DFT results

Calculations on a Hf atom (bonded to 6 O at 2.04 to 2.24 Å; 2.3 Å from the defect's centre; 3.7 Å into the amorphous HfO2 from the interface) at an O vacancy (charge +1; spin moment 1 μB; 4.1 Å into the amorphous HfO2 from the interface) in a stack of amorphous HfO2 film on amorphous Al2O3 with PBEsol ΔSCF on HSE06 geometries (remark: atoms' shifts narrowly missed their lab check; one small model of the interface; includes a wider rearrangement of the stack; the frozen core made Hf's shifts 21% too large in test molecules) yield a hafnium 4f chemical shift excluding final-state screening, referred to the average photoemission line inside the amorphous HfO2 film without the defect of 0.13 eV.

With r2SCAN ΔSCF, we obtain for an interstitial tantalum atom (Ta_i) in monoclinic HfO2 (charge +1, atom: Hf with 7 O at 2.05 to 2.32 Å and 1 Ta at 2.57 Å, 2.6 Å from the defect) (remark: such values missed their lab check, which had only other elements; the frozen core may make Hf's shifts 10 to 20% too large) an initial-state term of ΔE_B(Hf 4f) (defective minus perfect crystal) of -0.66 eV.